the gas-phase dissociative electron attachment e⁻ + MoSF4 → MoSF3⁻ + F was studied in CCSD(T)//ωB97X-D3(BJ) (remark: not checked against measurements; some of this molecule's thresholds have a large triples correction), where its thermochemical threshold energy at 0 K equals 1.90 eV. Within CCSD(T)//ωB97X-D3(BJ), the gas-phase dissociative ionization e⁻ + EtOH → CH3CHOH + H⁺ + 2 e⁻ (parent molecule: ethanol) is found to have a thermochemical threshold energy at 0 K of 17.62 eV.